1. Pd4InSb3 (Imm2): GGA-PBEsol bulk modulus 122 GPa
2. In3AuTi4 (P4/mmm): PET-OMAD-S (machine-learned potential) bulk modulus 105 GPa
3. Ru2MoNb3 (P4/mmm): PET-OMat-S (machine-learned potential) bulk modulus 219 GPa
4. TaNbS4 (I41md): PET-OMAD-S (machine-learned potential) (remark: doubtful: the cell is unstable against strain in DFT) bulk modulus 115 GPa
5. RaAs2O6 (P-31m): PET-MAD-S 1.6 (machine-learned potential) bulk modulus 106 GPa
6. GaInZnMg6 (P-62c): SevenNet-0 (machine-learned potential) bulk modulus 40 GPa
7. Y2Pt3Cu (P63/mmc): GGA-PBEsol bulk modulus 162 GPa
8. Co5Ca2Ge4 (C2/m): PET-OMat-S (machine-learned potential) bulk modulus 85 GPa
9. Sn3AlIr2Cd2 (Cm): PET-MAD-S 1.6 (machine-learned potential) bulk modulus 101 GPa
10. CrV2Nb (C2/m): GGA-PBEsol bulk modulus 206 GPa
11. Rh2FeGe (I4/mmm): r²SCAN bulk modulus 221 GPa
12. BiCu4Ag2AsSe8 (Amm2): PET-OMat-S (machine-learned potential) bulk modulus 54 GPa
13. Rb2GeClBr3 (Immm): r²SCAN bulk modulus 19 GPa
14. Cd8TeSe4S3 (Cm): SevenNet-l3i5 (machine-learned potential) bulk modulus 47 GPa
15. AgPdLaCa (Pm): GGA-PBEsol bulk modulus 57 GPa
16. YScNb2O8 (P2): MACE-MPA-0 (machine-learned potential) bulk modulus 122 GPa